Crystal & Space group & Case & Method & Calculated minimum vertical band gap [eV] \\
\hline
GeSi2N4 & P21/m & at 15 GPa & GFN1-xTB (tight binding) & 4.762 \\
Ga$_5$AlN$_6$ & #156 & - & AM05 & 2.194 \\
ScCu$_3$Se$_3$ & #148 & under biaxial strain of +3% in the (0001) plane & PBE0 & 2.772 \\
In$_2$Ga$_3$AlP$_6$ & #156 & - & HSE06@PBE & 1.536 \\